DFT results

Q: What does r²SCAN ΔSCF on r²SCAN+rVV10 geometries give for a surface W atom (bonded to 10 W, and to W of the adsorbate; level with the adsorbate-free surface's top heavy atom; one of 2 alike) beside the adsorbed product of the step WF4* → WF3* + F* (earlier: WF6 dissociates at its bond to F, then the fragment gives F to the face) on bare W(110) slab (0.88 nm⁻² coverage) (remark: its lab check passed, but had no case like this; the product may have lower forms)?
A: The W 4f7/2 binding energy (referenced to the Fermi level, calibrated to one measured line) is 30.98 eV, the W 4f7/2 BE shift from the substrate signal is -0.41 eV, the initial-state contribution to the W 4f7/2 core-level shift relative to the substrate peak is -0.39 eV and the final-state (screening) contribution to the W 4f7/2 binding energy shift from the substrate line is -0.02 eV.